Calculated properties

Within HSE06 on r2SCAN geometries, an In atom (neighbours O at 2.04, 2.11 and 2.11 Å; nearest metal Zn at 2.97 Å; 1.75 Å from the defect) with the most spin in its sphere at an O vacancy holding one H (charge 0; as H on metal; the missing O was bonded to 2 In and 2 Zn; nearest metals In at 1.7 Å, In at 2.1 Å, Zn at 2.5 Å, Zn at 2.7 Å and Zn at 2.9 Å) in amorphous oxide with a metal composition of In:Ga:Zn = 5:1:6 (remark: not checked against measurements; a learned potential made the glass; it may ionize in a larger cell; this method's Ga and In couplings were 30 to 70% too small in two measured radicals; the isotropic part lacks core polarization; this form is never the stable one in HSE06) is found to have an isotropic ¹¹⁵In hyperfine coupling of 4558 MHz, a principal ¹¹⁵In hyperfine value (smallest in size) of 4455 MHz, a principal ¹¹⁵In hyperfine value (middle in size) of 4458 MHz and a principal ¹¹⁵In hyperfine value (largest in size) of 4763 MHz.

Within LAK on r2SCAN geometries, an In atom (neighbours O at 2.11, 2.15, 2.16, 2.19, 2.27 and 2.35 Å; nearest metal In at 3.14 Å; 4.57 Å from the defect) at an O vacancy holding one H (charge 0; as H on metal; the missing O was bonded to 2 In and 2 Zn; nearest metals Zn at 1.8 Å, Zn at 2.0 Å, Ga at 3.3 Å, In at 3.3 Å and In at 3.4 Å) in a-InGaZnO$_4$ at a low density of 5.24 g/cm³ (remark: not checked against measurements; a learned potential made the glass; it may ionize in a larger cell; the isotropic part lacks core polarization; this form is never the stable one in HSE06) is found to have an isotropic ¹¹⁵In hyperfine coupling of 104 MHz, a principal ¹¹⁵In hyperfine value (smallest in size) of 102 MHz, a principal ¹¹⁵In hyperfine value (middle in size) of 103 MHz and a principal ¹¹⁵In hyperfine value (largest in size) of 106 MHz.

An In atom (neighbours O at 2.16, 2.17, 2.22, 2.22, 2.26 and 2.28 Å; nearest metal Ga at 3.10 Å; 5.88 Å from the defect) at an O vacancy holding one H (charge 0; as H on metal; the missing O was bonded to 4 In; nearest metals In at 2.0 Å, In at 2.3 Å, In at 2.4 Å, Ga at 3.4 Å and Ga at 3.6 Å) in amorphous In-Ga oxide (In:Ga = 1:2) was studied in DFT-r2SCAN (remark: not checked against measurements; a learned potential made the glass; it may ionize in a larger cell; this method's Ga and In couplings were 30 to 70% too small in two measured radicals; the isotropic part lacks core polarization; this form is never the stable one in HSE06), where its isotropic ¹¹⁵In hyperfine coupling equals 266 MHz, its principal ¹¹⁵In hyperfine value (smallest in size) equals 265 MHz, its principal ¹¹⁵In hyperfine value (middle in size) equals 265 MHz and its principal ¹¹⁵In hyperfine value (largest in size) equals 267 MHz.

An In atom (neighbours O at 2.09, 2.15, 2.21 and 2.32 Å; nearest metal Zn at 2.86 Å; 1.78 Å from the defect) with the most spin in its sphere at an O vacancy with one H 3.4 Å away (charge 0; as H on metal; the missing O was bonded to 1 In, 2 Ga and 1 Zn; the metals nearest to the vacant site are In at 1.8 Å, Zn at 2.0 Å, Ga at 2.5 Å, Ga at 3.2 Å and Ga at 3.3 Å) in amorphous oxide with a metal composition of In:Ga:Zn = 1:2:1 was studied in DFT-r2SCAN (remark: not checked against measurements; a learned potential made the glass; this method's Ga and In couplings were 30 to 70% too small in two measured radicals; the isotropic part lacks core polarization; this form is never the stable one in HSE06), where its isotropic ¹¹⁵In hyperfine coupling equals 5034 MHz, its principal ¹¹⁵In hyperfine value (smallest in size) equals 4927 MHz, its principal ¹¹⁵In hyperfine value (middle in size) equals 4930 MHz and its principal ¹¹⁵In hyperfine value (largest in size) equals 5245 MHz.